| formula | theory | remark | segregation energy relative to the most stable site in bulk Ru (negative = favourable) [eV] |
|---|---|---|---|
| N transport along the (10-13)/[1-210] symmetric tilt grain boundary in hexagonal close-packed Ru | r²SCAN | this method missed its lab check | -1.35 |